tetragonal Cd2GeSiP4 (I-4) by DD-RSH-CAM with spin-orbit coupling → calculated lowest direct band-to-band transition energy minus band gap in DD-RSH-CAM 0.00 eV
monoclinic Mg2CdO3 (C2/m) by r2SCAN+rVV10 → ρ 5.48 g/cc, E_compound − E_competing phases 73 meV atom⁻¹, cohesive energy 4.63 eV per atom